{"compound": "low-density non-crystalline InGaZnO4 (mass density 5.53 g/cm³)", "system": "O atom (bonded to 1 In, 1 Ga and 1 Zn; 3.03 Å from the defect) at an O vacancy holding two H (charge 0; as two H on metals; the missing O was bonded to 1 In, 1 Ga and 1 Zn; nearest metals Zn at 2.6 Å, In at 2.6 Å, Ga at 2.7 Å, Zn at 2.9 Å and Zn at 3.2 Å)", "method": "LAK on r2SCAN geometries", "remark": "such values missed their lab check; a learned potential made the glass", "quadrupole coupling C_Q of ¹⁷O [MHz]": 4.85}